According to r²SCAN, monoclinic CaSi2O5 has a VB1–VB2 splitting of 0.10 eV.